BeTiN2(0001) slab in P-3m1 / r²SCAN+rVV10 / surface energy: 0.56 J/m2
ScAsTe in Cmcm, (010) surface / PBE / surface energy: 0.01 J/m2
NaHf4Sn2Si(110) slab in I4/mcm / r2SCAN / surface energy: 0.90 J/m2
Ba2IrPtGa2(001) slab in P4mm / r²SCAN+rVV10 / surface energy: 0.37 J/m2
Ti4Re3HgBi in I4mm, (001) surface / r²SCAN+rVV10 / surface energy: 0.33 J/m2
Ba2YTaO6 (barium yttrium tantalate) in Fm-3m, (210) facet / r2SCAN / surface energy: 1.30 J/m2
Heusler ScPt2Al(331) slab / r2SCAN / surface energy: 1.40 J/m2
BaPaIr2(331) slab in Fm-3m / r2SCAN / surface energy: 0.11 J/m2
Si2N3H (silicon nitride imide) in Cmc2_1, (110) facet / r²SCAN+rVV10 / surface energy: 1.99 J/m2
Li2PtPb(331) slab in F-43m / r²SCAN+rVV10 / surface energy: 0.92 J/m2
ThSn2(021) slab in Cmcm / PBE / surface energy: 0.84 J/m2
CsCl-type cobalt aluminide(110) slab, treated as non-magnetic / PBE / surface energy: 2.13 J/m2
CsCl-type YAg(100) slab / r2SCAN / surface energy: 1.28 J/m2
CuZn3Te4(11-20) slab in P6_3mc / PBE / surface energy: 0.25 J/m2
CoRh3O6(010) slab in P2_1, treated as non-magnetic / r2SCAN (remark: may be polar) / surface energy: 1.99 J/m2
NbRe(221) slab in Pm-3m / PBE / surface energy: 3.21 J/m2